Simulation summary

Task: estimate the PBEsol on HSE06 geometries result for Hf-site Os in monoclinic hafnium dioxide (charge +3, spin 1/2, about C1 symmetry, nucleus: Os with 7 O at 1.83 to 2.16 Å, part of the defect and with the most spin).
Answer: net spin on the atom (in its Voronoi cell) 0.562 electrons

Task: estimate the rev-vdW-DF2 result for an isolated H adatom on the bare Si–O–Si-reconstructed α-quartz SiO₂(0001) slab (remark: not checked against measurements).
Answer: adsorption energy from the free atom (negative if bound) -0.052 eV